Calculated properties

With r²SCAN, we obtain for the 121Sb Mössbauer spectrum of Cs1 O2 Sb1 in C2/c an isomer shift against InSb (Sb) of -0.79 mm/s, a quadrupole coupling (Sb) of 16.50 mm/s, a field gradient Vzz (Sb) of -37.6 ×10²¹ V/m² and a field gradient's asymmetry (Sb) of 0.57.
With r²SCAN+U+rVV10 shifted to the HSE06 gap, we obtain for MnSn2I6 in P-31m a calculated onset above band gap of 0.32 eV, an onset of direct absorption at 10 per μm of 3.19 eV, a direct absorption at 589 nm of 0.00 per μm and an efficiency of an ideal solar cell 0.5 μm thick by direct absorption of 4.6 %.
Calculations on Sr2Rh4InAs3 in P-4m2 with r²SCAN yield a resistivity times mean free path along worst axis of 31.6 ×10⁻¹⁶ Ω m².
With r²SCAN+rVV10, we obtain for C3H14Cl5N in Cc an electron density of states mass of 0.63 m_e, an effective density of conduction states at 300 K of 1.2e+19 per cm³, a distance to the next conduction band of 0.49 eV, a hole mass of 12 m_e, a hole density of states mass of 13 m_e and an effective density of valence states at 300 K of 1.2e+21 per cm³.